gamma-Ge$_{3}$N$_{4}$ | Hartree-Fock | cell volume per atom 9.6 Å^3/atom
Sr$_{2}$Ir$_{2}$AlSi [#99], ε$_{biax}$ = -1.5% in the (001) plane | TM | electronic density of states near the Fermi level (within about 0.2 eV) 0.554 states/eV per atom | E$_{strained}$ − E$_{unstrained}$ 6.481 meV/atom | half-trace of the in-plane stress tensor (compression negative) -2.894 GPa
K4Na2PAs [P-6m2] | HISS | cell volume per atom 31.4 Å^3/atom
RbLiHgF$_{6}$ [#149] | vdW-DF-C09 | electronic density of states near the Fermi level (within about 0.2 eV) 1.116 states/eV per atom | shear modulus (VRH average) 7.35 GPa | modulus of elasticity (Hill average) 20.32 GPa | c$_{11}$ 40.14 GPa | c$_{12}$ 28.73 GPa | c$_{13}$ 22.65 GPa
Fr$_{2}$MnI$_{2}$Cl$_{4}$ [#139], ε$_{biax}$ = +1% in the (001) plane | DFT-PBEsol | largest atomic spin magnetic moment 2.916 μ_B | E$_{strained}$ − E$_{unstrained}$ 0.477 meV/atom | half-trace of the in-plane stress tensor (compression negative) 0.242 GPa
SiGe [P63/mmc] | DFT (LDA) (remark: doubtful: it includes the strain energy of another functional's geometry) | relative energy vs. the sphalerite-type polymorph 276.1 meV/atom
Ga$_{4}$PAs$_{2}$Sb [#111] | DFT-PBEsol | cell volume per atom 23.4 Å^3/atom
GaAl$_{3}$AsSb$_{3}$ [#156], +2.4% strain applied along the [0001] axis | PBEsol+D3(BJ) (remark: without LO-TO splitting) | highest phonon wavenumber at q = 0 (without LO–TO splitting) 349 cm-1
TaGe [P-6m2] | MACE-MPA-0 (machine-learned potential) | cell volume per atom 16.6 Å^3/atom
Ga$_{4}$AlSb$_{3}$As$_{2}$ [#44] | r²SCAN+D4 | calculated energy band gap 0.47 eV
RuCuAl2 [Fm-3m] | SCAN | electronic density of states near the Fermi level (within about 0.2 eV) 0.361 states/eV per atom | ⟨v$_{F}$⟩ 7.515 10⁵ m/s
Pt6CdAg3 [Pm], +2.25% biaxial strain in the (010) plane | DFT-PBEsol (remark: doubtful) | E$_{strained}$ − E$_{unstrained}$ 16.92 meV/atom
rhombohedral BaTiO$_{3}$, (0001) plane strained biaxially by +2.4%, remaining dimensions unchanged | DFT-r2SCAN | E$_{strained}$ − E$_{unstrained}$ 14.20 meV/atom | half-trace of the in-plane stress tensor (compression negative) 6.797 GPa
Cu$_{2}$GeTe$_{3}$ [#8] | AM05 | electronic density of states near the Fermi level (within about 0.4 eV) 0.235 states/eV per atom
WTaMoRu [#99] | DFT-r2SCAN | density ρ 14.83 g/cm^3 | mean nearest-neighbour (NN) spacing 2.701 Å | cell parameter a 3.153 Å | lattice parameter c 6.329 Å | ⟨d⟩ from the W site to its 8 NNs 2.729 Å
W$_{2}$OF$_{8}$ [#12], ε$_{biax}$ = +2.4% in the (001) plane | r²SCAN+rVV10 | calculated energy band gap 0.20 eV